Simulation summary

Crystal; Functional; Remark; Minimum Rh(ads)-Rh(surf) bond distance [angstrom]; Minimum adsorbate–surface C–Rh distance [angstrom]; max. C-C bond length (adsorbate) [angstrom]; Maximum Rh–C bond distance in the adsorbate [angstrom]
Rh(cyclo[CCH2CH2CHCHCH2CH2CH])Cp adsorbed on Rh(211); rev-vdW-DF2; some starts fell apart, so it may be short-lived; 2.55; 2.09; 1.55; 2.13